Calculated properties

crystal	symmetry	system	method	remark	result
gaseous Sr(allyl)	-	name: (allyl)strontium	binary-encounter-Bethe (BEB) theory on G0W0 levels//ωB97X-D3(BJ)	this method missed its lab check	peak total electron-impact ionization cross section 14.2 Å²
baddeleyite (ZrO$_2$)	-	Be$_{Zr}$, spin state with total moment 1 μB for defect charge -1 and 0 μB for defect charge -2	HSE06	it has rearranged away from the named sites; one charge is never the lowest (negative U); the host also self-traps holes; such energies were too low in their lab check	vertical photoionization energy (hole release from charge -1) 2.50 eV
elementary step (CH3)2NNH2* → N(CH3)2* + NH2* over Mo(110) in the presence of 2.9 preadsorbed (CH3)3CN species per nm²	-	periodic surface cell of 1.75 square nanometres	rev-vdW-DF2	this method missed its lab check on clean surfaces' barriers; any barrier to entering the layer is left out	energy of the transition state relative to the gas-phase reactant -0.16 eV
a-Al$_2$O$_3$-coated a-InGaZn$_4$O$_7$	-	Zn atom (bonded to 3 O at 1.97 to 2.07 Å and 1 N at 2.00 Å; bonded to the added N; 3.1 Å into the amorphous InGaZn4O7 from the interface) at an O vacancy with added N (charge +4; spin moment 1 μB; 1.7 Å into the amorphous InGaZn4O7 from the interface) in a stack	r²SCAN ΔSCF on HSE06 geometries	atoms' shifts narrowly missed their lab check; one small model of the interface; the mean of any spin-split line; includes a wider rearrangement of the stack; atoms move off their sites	core-level Zn 2p binding-energy shift (relative to the same atom without the defect) 0.84 eV
greenockite (CdS)	-	Pt$_{Cd}$	HSE06	spin-orbit coupling matters here, and is left out; less sure for a partly filled d or f shell	transition level above valence band (+1/0) 0.79 eV; transition level below conduction band (+1/0) 1.43 eV; transition level above valence band (0/-1) 1.76 eV; transition level below conduction band (0/-1) 0.47 eV
ZrB2	P6/mmm	Zn on B's site, rich limits set by the pure elements or spontaneous vacancies, ignoring other compounds	RPBE on r²SCAN geometries	not checked against measurements; may not be converged with the cell's size	solution energy (Zr-rich, Zn from bulk Zn) 1.47 eV; solution energy (B-rich, Zn from bulk Zn) 2.97 eV
3C-SiC	F-43m	vanadium (V, which isn't a vacancy) on Si's site, 3C polytype, charge 0, spin 1/2, about D2d symmetry, nucleus: C with 4 Si at 1.88 to 1.89 Å, 4.76 Å from the atom with the most spin, mean of 8 alike	DD-PBE0 on HSE06 geometries	-	isotropic ¹³C hyperfine coupling a 1.45 MHz; axial ¹³C hyperfine coupling b (A∥ = a + 2b) 0.17 MHz; net spin on the atom (in its Voronoi cell) 0.000 electrons
α-cristobalite SiO2(101) with 4.9 single silanols per nm²	-	surface O atom (bonded to H and Si, and to Hf of the adsorbate; level with the adsorbate-free surface's top heavy atom) beside the adsorbed product of the step O-Hf(NEt2)3* + H2S → O-Hf(NEt2)2(SH)* + HNEt2 (earlier: Hf(NEt2)4 binds at O-H and loses NEt2 as HNEt2), coverage 0.61 per nm²	r²SCAN ΔSCF on r²SCAN+rVV10 geometries	its lab check passed, but had no case like this; the product may have lower forms	core-level O 1s binding energy (from the vacuum level of the adsorbate-free surface, calibrated to one measured line) 538.86 eV; core-level O 1s binding-energy shift (relative to the substrate's own line) 0.88 eV; initial-state part of the O 1s shift (relative to the substrate's own line) 0.87 eV; final-state (screening) part of the O 1s shift (relative to the substrate's own line) 0.01 eV
atomic H adsorbed on Al-terminated θ-CuAl2(001) precovered with 2.2 Me-amd per nm²	-	1.83 nm² cell, Me-amd: N,N'-dimethylacetamidinate	rev-vdW-DF2	this method missed its lab check on clean surfaces; the layer has a lower arrangement that the search missed	formation energy (against H2(g)) -0.27 eV
Si	Fd-3m	Au on Si's site at the perfect 60° dislocation, Burgers vector 1/2⟨110⟩, line along ⟨110⟩, glide plane (111), core structure: glide set, with a 5/7 ring and its core atoms paired along the line, one defect per 15.4 Å of line	r2SCAN	this method missed its lab check	binding energy to the dislocation (positive if they attract, charge +1) 1.78 eV; binding energy to the dislocation (positive if they attract, charge -1) 1.44 eV
IrAl (CsCl prototype), Σ3 (111)[1$\bar{1}$0] symmetric tilt grain boundary, Co on Al site	-	A = 0.62 nm² per solute	RPBE	not checked against measurements; the fracture surfaces are metastable	Rice-Wang change in the work of separation per solute atom (negative if embrittling) (solute at its most stable site on either fracture surface) -0.03 eV
indium at the coincidence-lattice interface between Mo(110) and bcc Ta(110)	-	area per solute 0.63 nm², surface cell ratio 9:8, relative rotation 19.5°, residual Ta strain 1.1% / 1.1%	r2SCAN	this method missed its lab check; an idealized interface, with no sites tried inside the Ta; an atom of the conductor has entered the other material	Rice-Wang change in the work of separation per solute atom (negative if embrittling) (solute on the Ta fracture surface) -1.42 eV; change in the work of separation per area (solute on the Ta fracture surface) -0.36 J/m²